Q: What does r²SCAN+rVV10 give for HgCd3Se4 (Pmn21)?
A: The ΔHf is -0.60 eV per atom.

Task: estimate the DFT (r2SCAN) result for Ni4PdPt (C2/m).
Answer: ΔHf -0.03 eV per atom

Q: What does r²SCAN+U give for CaMnF6 (C2/m)?
A: The ΔHf is -3.21 eV per atom.

Task: estimate the DFT (r2SCAN) result for SrNiCuGa (R3m).
Answer: ΔHf -0.31 eV per atom

Q: What does r²SCAN+U give for LaCeAl2O6 (P4/mmm)?
A: The ΔHf is -3.69 eV per atom.

Q: What does DFT (r2SCAN) give for Zr3Co2CuAl3 (P-62m)?
A: The ΔHf is -0.52 eV per atom.

Q: What does DFT (r2SCAN) give for Sr2Ca6Pt (Fm-3m)?
A: The ΔHf is -0.28 eV per atom.

Task: estimate the r²SCAN+rVV10 result for C9H8S3 (P2_12_12_1).
Answer: ΔHf 0.02 eV per atom

Q: What does DFT (r2SCAN) give for PuSiPO (Pmc2_1)?
A: The ΔHf is -1.31 eV per atom.

Task: estimate the DFT (r2SCAN) result for La2Ga3 (Cmce).
Answer: ΔHf -0.67 eV per atom

Task: estimate the r²SCAN+rVV10 result for Rb8Au2O3 (C2/m).
Answer: ΔHf -0.81 eV per atom

Task: estimate the DFT (r2SCAN) result for Pd4Ag3Bi (I4/mmm).
Answer: ΔHf -0.14 eV per atom